{"compound": "YAu2Al3", "space_group": "P6/mmm, No. 191", "method": "HSE06", "DOS near EF (about ±0.4 eV) [states/eV per atom]": 0.236}
{"compound": "HfTi4S4Se6", "space_group": "P3m1", "method": "WC", "DOS near EF (about ±0.4 eV) [states/eV per atom]": 0.351}